Calculated properties

According to PBEsol+DMFT, a Ge atom occupying an O lattice site (Ge_{O}) (2-fold site) in wolframite-type zinc molybdate (6.25% Ge) has a largest persistent d-electron local moment in the paramagnet of 1.791 Bohr magnetons and an instantaneous d-shell moment (maximum over sites) of 2.192 Bohr magnetons. According to HSE, a Li atom occupying a Na lattice site (Li_{Na}) in monoclinic F2 Na1 O2 V1 (P2_1, monoclinic) (1 in 4) (remark: doubtful: it includes the strain energy of another functional's geometry) has a substitution energy E_sub of -0.06 eV. At the GGA-PBEsol level, monoclinic Au1 Ba1 Sc1 Se3 (P2_1/m, monoclinic) shows a Hill-averaged shear modulus GH of 23.94 GPa, an aggregate Young's modulus Y (VRH) of 61.98 GPa, a Poisson's ratio (Voigt–Reuss–Hill average) of 0.294, a polycrystalline longitudinal sound velocity of 3.447 km s⁻¹ and an isotropic aggregate VS of 1.861 km s⁻¹. According to r2SCAN+rVV10, Fe substituting for Cr in Ta3Mo4Cr (P4/mmm) (1 in 4) has a substitution energy E_sub of 0.25 eV.